Simulation summary

r2SCAN meta-GGA predicts that La4Rh12B3As [Im-3m] has an absolute value of eQV_zz/h at the boron nucleus of 0.495 MHz, a highest NQR transition frequency for B of 0.248 MHz and an electric field gradient (EFG) V<sub>zz</sub> at arsenic nuclei of 0.00 ×10²¹ V/m².